{"compound": "orthorhombic GaSbSeTe2", "space_group": "#44", "system": "uniaxially strained by +1.5% along [001]", "method": "DFT (PBEsol)", "longest distance from Ga to its first shell of neighbours [Å]": 2.998, "mean transverse strain [%]": -0.465}
{"compound": "orthorhombic InGa2P2As", "space_group": "#44", "system": "uniaxially strained by -2.4% along [100]", "method": "DFT (PBEsol)", "longest distance from Ga to its first shell of neighbours [Å]": 2.437, "mean transverse strain [%]": 0.581}
{"compound": "triclinic ordered AgGaSe0.5S1.5", "space_group": "#1", "system": "-1.2% (001) biaxial strain", "method": "DFT (PBEsol)", "longest distance from Ga to its first shell of neighbours [Å]": 2.539, "strain normal to the (001) plane [%]": 1.121}
{"compound": "GaAl3N4", "space_group": "Pm", "system": "+2.25% biaxial strain in the (001) plane", "method": "DFT (PBEsol)", "longest distance from Ga to its first shell of neighbours [Å]": 1.987, "strain normal to the (001) plane [%]": -1.372}
{"compound": "monoclinic ScGaO3", "space_group": "#8", "system": "-2.4% (010) biaxial strain", "method": "r2SCAN meta-GGA", "longest distance from Ga to its first shell of neighbours [Å]": 2.107, "strain normal to the (010) plane [%]": 1.404}
{"compound": "monoclinic ordered GaAs0.75P0.25", "space_group": "#8", "system": "-1% (001) biaxial strain", "method": "DFT (PBEsol)", "longest distance from Ga to its first shell of neighbours [Å]": 2.446, "strain normal to the (001) plane [%]": 0.712}
{"compound": "monoclinic ordered Ga2.5Al0.5N2P", "space_group": "#8", "system": "-1% (001) biaxial strain", "method": "DFT (PBE)", "longest distance from Ga to its first shell of neighbours [Å]": 2.323, "strain normal to the (001) plane [%]": 0.723}
{"compound": "orthorhombic ordered In0.5Ga0.25Al0.25As", "space_group": "#25", "method": "DFT (PBE)", "longest distance from Ga to its first shell of neighbours [Å]": 2.523}
{"compound": "orthorhombic AlGa2N3", "space_group": "#44", "method": "DFT (PBEsol)", "longest distance from Ga to its first shell of neighbours [Å]": 1.954}
{"compound": "orthorhombic CuGaAsCl", "space_group": "#24", "method": "DFT (PBE)", "longest distance from Ga to its first shell of neighbours [Å]": 2.629}
{"compound": "orthorhombic ordered TiGa0.5Al0.5", "space_group": "#47", "system": "-1% (001) biaxial strain", "method": "DFT (PBE)", "remark": "doubtful", "longest distance from Ga to its first shell of neighbours [Å]": 2.836}
{"compound": "monoclinic In5GaAs6", "space_group": "#6", "system": "+1.5% (010) biaxial strain", "method": "DFT (PBE)", "longest distance from Ga to its first shell of neighbours [Å]": 2.579, "strain normal to the (010) plane [%]": -0.965}
{"compound": "In6Ga2Te3Se5", "space_group": "Pm", "system": "+2% biaxial strain in the (001) plane", "method": "r²SCAN+D3(BJ)", "longest distance from Ga to its first shell of neighbours [Å]": 2.680, "strain normal to the (001) plane [%]": -1.530}
{"compound": "monoclinic ScGa2AlO6", "space_group": "#8", "system": "+1.5% (100) biaxial strain", "method": "DFT (PBE)", "longest distance from Ga to its first shell of neighbours [Å]": 1.985, "strain normal to the (100) plane [%]": -0.901}
{"compound": "monoclinic InGa2N3", "space_group": "#8", "system": "+2% (100) biaxial strain", "method": "DFT (PBE)", "longest distance from Ga to its first shell of neighbours [Å]": 2.072, "strain normal to the (100) plane [%]": -0.961}
{"compound": "orthorhombic Na9Ga4", "space_group": "#63", "system": "-3% (001) biaxial strain", "method": "r2SCAN meta-GGA", "longest distance from Ga to its first shell of neighbours [Å]": 2.484, "strain normal to the (001) plane [%]": 0.946}
{"compound": "triclinic In2Ga4ScAlSe12", "space_group": "#1", "system": "+1.5% (010) biaxial strain", "method": "DFT (PBEsol)", "longest distance from Ga to its first shell of neighbours [Å]": 2.738, "strain normal to the (010) plane [%]": -2.145}
{"compound": "orthorhombic GaB3N2As2", "space_group": "#25", "system": "under an applied pressure of 4 GPa", "method": "rev-vdW-DF2", "longest distance from Ga to its first shell of neighbours [Å]": 1.807, "change in volume [%]": -7.905}
{"compound": "orthorhombic LiGaAsCl", "space_group": "#24", "system": "+1% (010) biaxial strain", "method": "DFT (PBE)", "remark": "doubtful", "longest distance from Ga to its first shell of neighbours [Å]": 2.681}
{"compound": "orthorhombic ordered In0.5Ga0.5As0.5Sb0.5", "space_group": "#25", "system": "-2.4% (001) biaxial strain", "method": "DFT (PBE)", "longest distance from Ga to its first shell of neighbours [Å]": 2.656, "strain normal to the (001) plane [%]": 2.222}
{"compound": "monoclinic Ga2Al2N3P", "space_group": "#8", "system": "uniaxially strained by +3.6% along [010]", "method": "DFT (PBE)", "longest distance from Ga to its first shell of neighbours [Å]": 2.237, "mean transverse strain [%]": -0.898}
{"compound": "Al3GaO6", "space_group": "Cm", "system": "-1.5% biaxial strain in the (010) plane", "method": "DFT (PBEsol)", "longest distance from Ga to its first shell of neighbours [Å]": 2.051, "strain normal to the (010) plane [%]": 0.841}
{"compound": "orthorhombic Ga", "space_group": "#64", "system": "-2.4% (001) biaxial strain", "method": "DFT (PBEsol)", "longest distance from Ga to its first shell of neighbours [Å]": 2.717, "strain normal to the (001) plane [%]": 1.939}
{"compound": "InGa2N2Sb", "space_group": "Imm2", "system": "-2% biaxial strain in the (001) plane", "method": "DFT (PBEsol)", "longest distance from Ga to its first shell of neighbours [Å]": 1.916, "strain normal to the (001) plane [%]": 1.585}